Calculated properties

Compound  Space group  Method  Phonon cutoff frequency [cm-1]  Highest LO phonon frequency at Γ [cm-1]  Phonon band center [cm-1]  Debye temperature θ$_D$ from the average phonon frequency [K]  Maximum phonon gap [cm-1]  Zero-point vibrational energy (ZPVE) [meV atom⁻¹]
aluminate sodalite Ca$_4$Al$_6$O$_{12}$S  -  r²SCAN  915  910  422  809  42  78.4
tetragonal Ti$_2$Pt$_2$GaSb  I-42d  r²SCAN  292  291  176  337  22  32.7